{"compound": "excess Rh atom in non-crystalline La2Si2O7", "system": "charge state q = +3, electron chemical potential at midgap, average over the cells' most stable sites", "method": "r2SCAN+rVV10 on r2SCAN geometries", "remark": "not checked against measurements; a learned potential made the glass", "solution energy (against bulk Rh) [eV]": 3.49, "solution energy (against a free Rh atom) [eV]": -2.30}
{"compound": "initially clean Ag(111) after adsorption of 3.5 H atoms per nm²", "system": "lateral cell area of 0.86 nm²", "method": "r2SCAN+rVV10", "remark": "from a provisional projection", "mean H-Ag ICOHP (added H bonded to 3 Ag, in an fcc hollow) [eV]": -1.20, "mean H-Ag bond order ICOBI (added H bonded to 3 Ag, in an fcc hollow)": 0.18}
{"compound": "InGaZnO4", "space_group": "P2/m", "system": "W on In's site next to Zn on Ga's site, with its cations ordered, on the In site with 6 O neighbours at a mean 2.19 Å, net spin 1 μB at charge +1 and 2 μB at charge 0, in a metastable form at charge +1", "method": "HISS", "remark": "this method missed its lab check", "transition level above valence band (+1/0) [eV]": 3.31, "transition level below conduction band (+1/0) [eV]": 0.73}
{"compound": "wurtzite AlN", "space_group": "P6_3mc", "system": "substitutional Si on the Al site adjacent to substitutional Hf on the Al site, charge +1, spin 1/2, about C1 symmetry, nucleus: Si with 4 N at 1.73 to 1.78 Å, part of the defect, 3.25 Å from the atom with the most spin", "method": "HSE06 hybrid DFT", "remark": "sensitive to the k-mesh", "net spin on the atom (in its Voronoi cell) [electrons]": 0.018, "net s spin on the atom (in its PAW sphere) [electrons]": 0.008, "net p spin on the atom (in its PAW sphere) [electrons]": 0.008, "net d spin on the atom (in its PAW sphere) [electrons]": 0.002}
{"compound": "Ag-doped Σ5 (310)[001] symmetric tilt grain boundary in bcc Mo", "system": "sitting substitutionally on Mo positions, solute excess counted as 3.19 solute atoms per nm²", "method": "r2SCAN meta-GGA", "shortest Ag-Mo distance [Å]": 2.69, "Bader charge of the Ag solute [e]": -0.54, "expansion normal to the boundary, relative to the clean one [Å]": 0.06}
{"compound": "a-Al2O3 (7.2 OH/nm²)", "system": "surface O atom (bonded to Al, and to Ta of the adsorbate; accepting an H bond from O; 0.3 Å below the adsorbate-free surface's top heavy atom) beside reacted Ta(NtBu)(NEt2)3 (turned into C16H41N4Ta (with H2 from the slab, on O)), adsorbed at a surface density of 0.45 × 10¹⁴ per cm²", "method": "HSE06 ΔSCF on r2SCAN+rVV10 geometries", "remark": "its lab check passed, but had no case like this; one small patch, and a learned potential made the glass; the surface is metastable, as it has a lower form; other products may be lower", "core-level O 1s binding energy (from the vacuum level of the adsorbate-free surface, calibrated to one measured line) [eV]": 534.84, "core-level O 1s binding-energy shift (relative to the substrate's own line) [eV]": -1.15}
{"compound": "otherwise H-passivated C(110) diamond surface", "system": "reaction B(CH3)3(g) → B(CH3)2* + CH3* (dissociative adsorption) at two bonded surface atoms (bare C and bare C), 1.07 nm² slab cell", "method": "transition-state theory on rev-vdW-DF2//r2SCAN+rVV10", "remark": "r2SCAN+rVV10 missed its lab check on barriers; a higher saddle may lie on the way", "log10 of the rate constant of crossing the barrier in s⁻¹ (from the adsorbed state, 700 °C)": 6.1, "log10 of the rate constant of crossing the barrier in s⁻¹ (from the adsorbed state, 900 °C)": 7.2, "log10 of the rate constant of crossing the barrier in s⁻¹ (from the adsorbed state, 1100 °C)": 7.9}
{"compound": "MgO", "space_group": "Fm-3m", "system": "Rh on Mg's site, net spin 1 μB at charge 0 and 2 μB at charge -1", "method": "r2SCAN meta-GGA", "remark": "from an extrapolated curve; such barriers missed their lab check, and real ones can be far lower", "classical capture barrier from the configuration-coordinate curves (hole capture at charge -1) [eV]": 1.11}
{"compound": "Re", "space_group": "P6_3/mmc", "system": "under [2-1-10] uniaxial tensile stress", "method": "RPBE", "remark": "not checked against measurements; in r2SCAN the structure is unstable, or nearly so, even before it's strained; the structure may change to another form before the highest stress; earlier instabilities weren't tested", "engineering tensile strain at the peak stress [%]": 14.2}
{"compound": "reaction Rh(CH2CHCH)* → Rh* + CH2CHCH* on Al/Rh-terminated RhAl(110) precovered with 11.9 Al per nm²", "system": "simulation cell of 1.01 nm² in the surface plane", "method": "rev-vdW-DF2", "remark": "this method missed its lab check on clean surfaces' barriers; the saddle has no imaginary mode on a rigid slab; the surface itself rearranges; it binds differently on the clean surface", "energy of the transition state less that on the clean surface, both relative to the gas [eV]": -2.94}
{"compound": "CHOH adsorbed on a Ru(0001) slab already carrying 1.3 chd per nm²", "system": "1.59 nm² cell, chd: 1,3-cyclohexadiene", "method": "optB88-vdW//rev-vdW-DF2", "remark": "the same calculation in rev-vdW-DF2 missed its lab check on clean surfaces; an adsorbed state may be short-lived; the search may have missed a lower arrangement of the layer; the clean surface's cell may differ in width", "change in adsorption energy from the clean surface (positive if weaker) [eV]": 0.01}
{"compound": "bare wurtzite ZnO(10-10)", "system": "ordered monolayer of the thiol C12H10S (R-SH → RS* + H*, R = biphenyl-4-yl, H* on a surface anion), 3.98 molecules per nm², 2 per cell", "method": "rev-vdW-DF2", "remark": "this kind of calculation missed its lab check", "monolayer thickness (from the uncoated surface's top atom to the molecules', not counting H) [Å]": 9.2}
{"compound": "diamond cubic Si", "system": "substitutional Sb impurity adjacent to a substitutional Pt impurity, energetically preferred configuration in each charge state", "method": "HSE06 hybrid DFT", "lowest principal value of the elastic dipole (positive if it expands the crystal) (charge +1, Fermi level at the valence band top) [eV]": 0.3, "middle principal value of the elastic dipole (positive if it expands the crystal) (charge +1, Fermi level at the valence band top) [eV]": 0.3, "highest principal value of the elastic dipole (positive if it expands the crystal) (charge +1, Fermi level at the valence band top) [eV]": 17.4}
{"compound": "HfO2 film on the Si(001) substrate", "system": "Si atom (bonded to 1 O at 1.60 Å and 3 Si at 2.33 to 2.53 Å; bonded to the added O; 0.5 Å into the Si from the interface) at a Si dangling bond (backed by three Si) with added O (charge -1; 0.1 Å into the amorphous HfO2 from the interface) in a stack", "method": "PBEsol ΔSCF on HSE06 geometries", "remark": "atoms' shifts narrowly missed their lab check; one small model of the interface; the frozen core made Si's shifts 12% too large in test molecules", "core-level Si 2p binding-energy shift (relative to the same atom without the defect) [eV]": 0.35, "initial-state part of the Si 2p shift (relative to the same atom without the defect) [eV]": 0.25, "final-state (screening) part of the Si 2p shift (relative to the same atom without the defect) [eV]": 0.10}
{"compound": "S vacancy with added N near the interface of amorphous HfO2 on monolayer MoS2", "system": "within 1L MoS2, 1.5 Å away from interface no. 1", "method": "HISS", "remark": "one site in one model; the same calculation in HSE06 missed its lab check", "transition level above valence band of monolayer MoS2 (+1/0) [eV]": 0.16, "transition level above valence band of monolayer MoS2 (0/-1) [eV]": 0.91}
{"compound": "reaction Si3H8* → SiH3SiH2SiH2* + H* on Si-terminated IrSi(011) (axes b < a < c) precovered with 7.6 Si per nm²", "system": "simulation cell of 1.57 nm² in the surface plane", "method": "harmonic transition-state theory on r2SCAN+rVV10//rev-vdW-DF2", "remark": "the same calculation in rev-vdW-DF2 missed its lab check on clean surfaces' barriers", "log10 of the forward rate constant in s⁻¹ (200 °C)": 8.5, "log10 of the forward rate constant in s⁻¹ (300 °C)": 9.1, "log10 of the forward rate constant in s⁻¹ (400 °C)": 9.5, "log10 of the backward rate constant in s⁻¹ (300 °C, per site at unit coverages)": -1.0, "log10 of the reaction probability per collision from the gas (300 °C)": -2.7}